Q: What does r2SCAN give for the (001) FeZr₂Sc surface (Pnma) (8.5 Å thick)?
A: The surface energy is 1.72 J/m².